First-principles data

- MgCuPCl [R3m], on the lattice of MgMnPCl: PBE+D3(BJ) density of states N(E) averaged over approximately EF ± 0.2 eV 0.346 states/eV per atom, average Fermi velocity 4.888 10⁵ m/s
- RuNiGe4 [R-3m], on the lattice of RuNiSi4: LDA density of states N(E) averaged over approximately EF ± 0.2 eV 0.369 states/eV per atom
- Li2ScNbRh4 [R-3m]: MS2 density of states N(E) averaged over approximately EF ± 0.2 eV 0.518 states/eV per atom
- W2PtNi [Pmmm]: r2SCAN density of states N(E) averaged over approximately EF ± 0.2 eV 0.743 states/eV per atom, average Fermi velocity 3.769 10⁵ m/s, arithmetic mean of the Voigt and Reuss shear moduli 96.26 GPa, isotropic Young's modulus in the Voigt–Reuss–Hill (VRH) scheme 260.5 GPa, VRH Poisson's ratio 0.353, longitudinal sound velocity vl (polycrystalline) 4.848 km s⁻¹
- Pb2Ti2P3Cl3 [P-6m2], at 0.5 GPa: r2SCAN density of states N(E) averaged over approximately EF ± 0.2 eV 0.314 states/eV per atom
- Cu3Sn [Fm-3m], on the lattice of Ni3Sn: PBE density of states N(E) averaged over approximately EF ± 0.2 eV 0.197 states/eV per atom, average Fermi velocity 12.98 10⁵ m/s
- TaHfCN [P3m1]: LDA density of states N(E) averaged over approximately EF ± 0.2 eV 0.649 states/eV per atom, average Fermi velocity 3.273 10⁵ m/s
- TiMo [R-3m]: PBEsol density of states N(E) averaged over approximately EF ± 0.2 eV 1.271 states/eV per atom, average Fermi velocity 4.226 10⁵ m/s
- Fe4Co3Pt [P4/mmm]: PBEsol density of states N(E) averaged over approximately EF ± 0.2 eV 0.951 states/eV per atom, spin polarisation in the vicinity of the Fermi level -68.57 %, maximum site-projected spin moment 2.759 μ_B
- YBaCuRuO5 [P4mm]: LDA+U density of states N(E) averaged over approximately EF ± 0.2 eV 0.430 states/eV per atom, maximum site-projected spin moment 0.000 μ_B
- Ag2HgSn [F-43m]: AM05 density of states N(E) averaged over approximately EF ± 0.2 eV 0.406 states/eV per atom, average Fermi velocity 9.939 10⁵ m/s
- Sr2SbVO6 [P4/mmm]: SCAN density of states N(E) averaged over approximately EF ± 0.2 eV 0.234 states/eV per atom, spin polarisation in the vicinity of the Fermi level 81.53 %, maximum site-projected spin moment 1.594 μ_B
- Cd2LiGe [F-43m]: PBE density of states N(E) averaged over approximately EF ± 0.2 eV 0.438 states/eV per atom, average Fermi velocity 8.843 10⁵ m/s
- ScV2N2Br [P-6m2], +3% uniaxial strain along [1-100]: optB88-vdW density of states N(E) averaged over approximately EF ± 0.2 eV 0.833 states/eV per atom, ΔE vs. the undeformed cell 8.330 meV/atom, uniaxial stress (tension positive) 6.590 GPa
- Li2ScTaS4 [P2/m], -1.5% uniaxial strain along [010]: optB88-vdW density of states N(E) averaged over approximately EF ± 0.2 eV 0.335 states/eV per atom
- NbP [P63mc]: PW91 (remark: doubtful) density of states N(E) averaged over approximately EF ± 0.2 eV 0.425 states/eV per atom